DFT results

r2SCAN gives ZrNiAuAl [P63mc] a ħω_p (intraband, unscreened) of 3.03 eV, a minimum unscreened plasma energy over polarizations of 2.23 eV, a lowest-energy plasmon of 14.59 eV, a solar absorptance at zero transmittance of 51 %, a luminous transmittance of a 10 nm thick film of 22 % and a width of the hyperbolic region of 0.00 eV.
r2SCAN gives tetragonal HfZrSb [I4/mmm] a ħω_p (intraband, unscreened) of 4.01 eV, a minimum unscreened plasma energy over polarizations of 3.01 eV, a lowest-energy plasmon of 17.49 eV, a LSPR quality factor −ε′/ε″ (λ = 633 nm) of 0.20, a solar absorptance at zero transmittance of 45 % and a luminous transmittance of a 10 nm thick film of 32 %.
r2SCAN predicts that tetragonal La2Ni3AgSi4 [P-4m2] has a ħω_p (intraband, unscreened) of 4.46 eV, a minimum unscreened plasma energy over polarizations of 3.46 eV, a lowest-energy plasmon of 15.12 eV, a solar absorptance at zero transmittance of 45 %, a luminous transmittance of a 10 nm thick film of 32 % and a width of the hyperbolic region of 0.00 eV.
r2SCAN predicts that La3PdO [Pnma] has a ħω_p (intraband, unscreened) of 2.13 eV, a minimum unscreened plasma energy over polarizations of 1.97 eV, a lowest-energy plasmon of 11.56 eV, a LSPR quality factor −ε′/ε″ (λ = 633 nm) of 0.54, a solar absorptance at zero transmittance of 42 % and a luminous transmittance of a 10 nm thick film of 39 %.
r2SCAN predicts that orthorhombic La2Ni4Cu5 [Fmmm] has a ħω_p (intraband, unscreened) of 3.25 eV, a minimum unscreened plasma energy over polarizations of 2.87 eV, a lowest-energy plasmon of 10.34 eV, a LSPR quality factor −ε′/ε″ (λ = 633 nm) of 0.38, a solar absorptance at zero transmittance of 37 % and a luminous transmittance of a 10 nm thick film of 26 %.
r2SCAN predicts that tetragonal Pd4CuSb2 [P4/mmm] has a ħω_p (intraband, unscreened) of 6.61 eV, a minimum unscreened plasma energy over polarizations of 6.09 eV, a lowest-energy plasmon of 12.88 eV, a LSPR quality factor −ε′/ε″ (λ = 633 nm) of 0.80, a solar absorptance at zero transmittance of 33 % and a luminous transmittance of a 10 nm thick film of 54 %.
r2SCAN predicts that monoclinic PtCu5Zn4 [C2/m] has a ħω_p (intraband, unscreened) of 7.10 eV, a minimum unscreened plasma energy over polarizations of 6.76 eV, a lowest-energy plasmon of 11.88 eV, a LSPR quality factor −ε′/ε″ (λ = 633 nm) of 1.6, a solar absorptance at zero transmittance of 23 % and a luminous transmittance of a 10 nm thick film of 39 %.
r2SCAN predicts that orthorhombic Sr2LaAg3 [Cmmm] has a ħω_p (intraband, unscreened) of 3.52 eV, a minimum unscreened plasma energy over polarizations of 3.12 eV, a lowest-energy plasmon of 10.50 eV, a LSPR quality factor −ε′/ε″ (λ = 633 nm) of 0.35, a solar absorptance at zero transmittance of 41 % and a luminous transmittance of a 10 nm thick film of 48 %.
r2SCAN gives Y2IrPt3Ge4 [P-4m2] a ħω_p (intraband, unscreened) of 4.52 eV, a lowest-energy plasmon of 17.32 eV, a LSPR quality factor −ε′/ε″ (λ = 633 nm) of 0.24, a solar absorptance at zero transmittance of 45 %, a luminous transmittance of a 10 nm thick film of 31 % and a width of the hyperbolic region of 0.00 eV.
r2SCAN gives tetragonal CuAuGe [P4/nmm] a ħω_p (intraband, unscreened) of 8.04 eV, a minimum unscreened plasma energy over polarizations of 7.43 eV, a lowest-energy plasmon of 14.24 eV, a LSPR quality factor −ε′/ε″ (λ = 633 nm) of 0.52, a solar absorptance at zero transmittance of 24 % and a luminous transmittance of a 10 nm thick film of 17 %.
r2SCAN gives tetragonal PrScSi [I4/mmm] a ħω_p (intraband, unscreened) of 2.22 eV, a minimum unscreened plasma energy over polarizations of 1.58 eV, a lowest-energy plasmon of 13.70 eV, a solar absorptance at zero transmittance of 52 %, a luminous transmittance of a 10 nm thick film of 29 % and a width of the hyperbolic region of 0.00 eV.
r2SCAN gives CaGeSi [R-3m] a ħω_p (intraband, unscreened) of 2.69 eV, a minimum unscreened plasma energy over polarizations of 2.09 eV, a lowest-energy plasmon of 0.68 eV, an interband threshold energy E_ib of 0.89 eV, an extent of the optically clear region above the plasmon energy of 0.20 eV and a solar absorptance at zero transmittance of 59 %.